Calculated properties

* low-density amorphous InGaZnO4 (4.75 g/cm³), O atom (bonded to 1 Ga and 2 Zn at 1.83 to 2.02 Å), quenched sample no. 5, free of defects: r²SCAN (remark: such values missed their lab check; a learned potential made the glass) oxygen-17 quadrupolar coupling C_Q 5.25 MHz, quadrupolar asymmetry parameter η_Q 0.39